DFT results

| Crystal | Space group | Theory | V/N [Å^3/atom] |
|---|---|---|---|
| Ga5Al2SbAs6 | R3m | PET-OMAD-S+D3(BJ) (machine-learned potential) | 22.8 |
| RbKI2BrCl | P1 | r²SCAN | 41.8 |